First-principles data

compound; symmetry; case; method; remark; result
RhCl(PF3) + H2S → RhH(SH)Cl(PF3) (gas phase, oxidative addition); -; -; PBE0-D3(BJ)//ωB97X-D3(BJ); the same calculation in ωB97M-V missed its lab check on transition metals' reaction enthalpies; reaction enthalpy at 298 K -115.1 kJ/mol
diamond cubic elemental silicon; -; substitutional In neighboring substitutional In (InSi–InSi), μ_tot(q = 0) = 0 μB, μ_tot(q = -1) = 1 μB; hybrid DFT (HSE06); such barriers missed their lab check, and real ones can be far lower; "Marcus capture barrier (electron capture at charge 0) 0.03 eV; Marcus capture barrier (hole capture at charge -1) 0.52 eV"
oxidation of the Si-Si bond of cluster-model SiGe, Si(OH)3-Si(GeH3)3, by peracetic acid (PAA) in water; -; extra explicit H2O: 3, etchant: 1 mol/L, reaction type: multistep oxidation; ωB97M-V/SMD//B3LYP-D4; this method missed its lab check; electronic energy of the product complex relative to the separated reactants -583.3 kJ/mol
wurtzite ZnO; P63mc; vacancy on Zn's site, charge -2; PBEsol (partly with r2SCAN force constants) + T-matrix; "not checked against measurements; the defect's scattering is probably a little low; a charged defect's resonance can depend on the cell's size; a lower structure may have been missed; this charge state may not be the stable one; rough, as an atom is too loosely held to be harmonic"; lowest resonant phonon-scattering frequency (sharp or broad, from the scattering phase shifts) 1.3 THz
gaseous Sb(NMe2)3; -; name: tris(dimethylamido)antimony; CCSD(T)//ωB97X-D3(BJ); not checked against measurements; "vertical ionization energy 7.54 eV; adiabatic ionization energy 7.18 eV"
Si-Si back-bond oxidation of corner SiF-Si on an H-saturated Si10 cluster mimicking a (111) silicon face, by ClO⁻ anions in water; -; extra explicit H2O: 3, etchant: 1 mol/L, reaction type: multistep oxidation; LC-ωPBE-D3(BJ)/SMD//B3LYP-D4; "this method missed its lab check; the vibrations don't confirm a saddle"; Gibbs energy of the first transition state relative to the separated reactants (Si-O forms, 25 °C) 44.9 kJ/mol
gaseous Mo(CH3CH2O)Cl3; -; -; ωB97M-V//ωB97X-D3(BJ); -; ground-state spin multiplicity 3
nickel disilicide (NiSi2); #225; vanadium atom occupying a Si lattice site, chemical potentials bounded by the elemental phases or spontaneous vacancy formation, competing compounds not considered; PBEsol on r2SCAN geometries; not checked against measurements; "solution energy (Ni-rich, V from bulk V) -0.14 eV; solution energy (Si-rich, V from bulk V) 0.54 eV"
Si2H6* + I* → SiH3SiH2* + HI* on Mo(321) (5.4 I/nm² precoverage); -; in-plane cell area 1.11 nm²; RPBE//rev-vdW-DF2; "not checked against measurements; the layer rearranges into a higher form than its reference, and a lower one may exist; an adsorbed state may be short-lived; it may split as it lands; an adsorbate has partly split"; reaction energy (each species adsorbed separately) -0.14 eV
added carbon atom in amorphous Al60Ti40; -; in one cell, at the highest saddle of the easiest endless path, with nearby atoms Al 1.99, Ti 2.01, Ti 2.02, Al 2.03 Å away, without zero-point energy; DFT (r2SCAN); "not checked against measurements; for H in metallic glasses such barriers are mostly above the measured ones; a learned potential made the glass"; "activation energy of permeation (per atom, from diamond) 0.78 eV; activation energy of diffusion 1.78 eV"
niobium disilicide (NbSi2); #180; unsupported (10-10) film with a thickness of 1.2 nm, made, 17-atomic-layer slab with two Si-terminated surfaces, each cleaved 0.66 Å above the underlying Si layer; RPBE on rescaled r2SCAN geometries; this method missed its lab check on elements' work functions; work function 4.32 eV
Si3H8* → SiH3SiHSiH3* + H* on tetragonal WSi2(112), Si-terminated, 4.8 CH3 nm⁻² precoverage; -; in-plane cell area 1.24 nm²; harmonic transition-state theory on RPBE//rev-vdW-DF2; "the barrier may be too high, as the path starts above the reactants' lowest state; the surface itself rearranges; the layer rearranges into a higher form than its reference, and a lower one may exist; the reactant is unbound in this method, so this means little"; "log10 of the forward rate constant in s⁻¹ (200 °C) -9.8; log10 of the forward rate constant in s⁻¹ (300 °C) -5.9; log10 of the forward rate constant in s⁻¹ (400 °C) -3.2"